Cd substituting for In (next to 2 As and 2 Sb) in In2Ga3AlSbAs5 [Cm] (1 in 6) was studied in GGA-PBEsol, where its cell length a equals 15.55 Å, its b-axis lattice constant equals 4.056 Å, its lattice constant c equals 9.988 Å, its average distance from the impurity site to the 4 nearest atoms equals 2.656 Å and its relative change in volume per atom equals -0.887 %.
The (100) surface of Th2S3-type Ti2O3 [Pnma] (7.9 Å film) was studied in GGA-PBE, where its WF equals 4.37 eV. When Ti2O3 (R-3c) is measured, the work function is 3.9 eV (single crystal, (10-12) face, UHV cleaved).